DFT results

a shorted capacitor of polar (Pca21) Hf0.5Zr0.5O2 (001) between O-ended RuO2(100) electrodes, 8 cation planes thick, ordered alloy, rutile RuO2 strained to fit the film, abrupt single-domain model, polarization counted from cubic fluorite, with 1 O added for each outermost cation at its top interface, polarized toward the top interface, at the interface that the polarization points away from
functional: r2SCAN+rVV10
remark: not checked against measurements
interfacial O–Ru contact density (O in the film, Ru in the electrode): 7.6 per nm²
shortest O(film)–Ru(electrode) distance: 1.77 Å
mean separation of film O and electrode Ru atoms in contact across the interface: 1.86 Å
interfacial Zr–O contact density (Zr in the film, O in the electrode): 5.0 per nm²
shortest Zr(film)–O(electrode) distance: 2.12 Å
mean separation of film Zr and electrode O atoms in contact across the interface: 2.41 Å

TiN/o-Hf0.5Zr0.5O2/TiN stack in short circuit ((001)-oriented Pca2_1 film, Ti-terminated (111) electrodes), 8 cation planes thick, ordered alloy, rock-salt TiN strained to fit the film, abrupt single-domain model, polarization counted from cubic fluorite, with Ru in place of the metal of the electrode's first plane at its top interface, polarized away from the top interface, at the interface that the polarization points away from
functional: r2SCAN+rVV10
remark: not checked against measurements; the film became distorted at an interface; the film reconstructed here
interfacial O–Ru contact density (O in the film, Ru in the electrode): 22.7 per nm²
shortest O(film)–Ru(electrode) distance: 2.15 Å
mean separation of film O and electrode Ru atoms in contact across the interface: 2.26 Å
interfacial Zr–Ru contact density (Zr in the film, Ru in the electrode): 11.4 per nm²
shortest Zr(film)–Ru(electrode) distance: 2.71 Å
mean separation of film Zr and electrode Ru atoms in contact across the interface: 3.30 Å

a shorted capacitor of tetragonal (P42/nmc) HfO2 (100) between O-ended RuO2(100) electrodes, 8 cation planes thick, clamped to the polar phase's lattice, pseudocubic indices, fourfold axis in the plane along the polar phase's long axis, rutile RuO2 strained to fit the film, abrupt single-domain model, at the wider of its two interfaces
functional: r2SCAN+rVV10
remark: not checked against measurements; the film's middle turned polar; an electrode reconstructed; the film reconstructed here
interfacial O–Ru contact density (O in the film, Ru in the electrode): 7.6 per nm²
shortest O(film)–Ru(electrode) distance: 1.95 Å
mean separation of film O and electrode Ru atoms in contact across the interface: 1.98 Å
interfacial Hf–O contact density (Hf in the film, O in the electrode): 10.2 per nm²
shortest Hf(film)–O(electrode) distance: 2.02 Å
mean separation of film Hf and electrode O atoms in contact across the interface: 2.24 Å